PBEsol ΔSCF on r²SCAN+rVV10 geometries run on a-Al2O3 with OH coverage of 7.2 nm⁻², surface Al atom (bonded to 4 O, and to N of the adsorbate; 1.5 Å below the adsorbate-free surface's top heavy atom) beside intact adsorbed NH, coverage 0.90 per nm² (remark: one small patch, and a learned potential made the glass; the surface is metastable, as it has a lower form; its calibration, in a metal, may not carry over; at best metastable, as a reacted form is lower; a bond of the surface opens) finished: core-level Al 2p3/2 binding energy (from the vacuum level of the adsorbate-free surface, calibrated to one measured line) = 79.65 eV